Crystal; Space group; Case; Functional; Remark; ¹⁷⁷Hf isotropic hyperfine parameter a_iso [MHz]; ¹⁷⁷Hf anisotropic hyperfine parameter b (A∥ = a + 2b) [MHz]
ordered Hf0.5Zr0.5O2; Pc, no. 7; complex of Mg incorporated on the Hf sublattice and Si incorporated on the Hf sublattice (Mg_Hf–Si_Hf), polar orthorhombic phase, Hf and Zr in alternate (001) planes, charge -1, spin 1/2, about C1 symmetry, nucleus: Hf with 7 O at 2.04 to 2.20 Å, 2.04 Å from the atom with the most spin; r2SCAN on HSE06 geometries; "this charge is never the stable one; the isotropic part lacks core polarization"; -25.5; 0.55
m-HfO2; -; complex of Lu incorporated on the Hf sublattice and W incorporated on the Hf sublattice (Lu_Hf–W_Hf), charge 0, spin 1/2, about C1 symmetry, nucleus: Hf with 7 O at 2.04 to 2.23 Å, 3.41 Å from the atom with the most spin; r2SCAN on HSE06 geometries; "hardly checked against measurements for such a metal; the isotropic part lacks core polarization"; 27.0; 0.87